Simulation summary

Ag₃PdSc₄ (P4/mmm), (001) surface plane, Ag termination above Sc, Ag, Sc and Ag and, on the other side, Sc termination above Pd / r²SCAN / mean surface energy 1.36 J/m² / mean tensile surface stress averaged over directions 1.4 N/m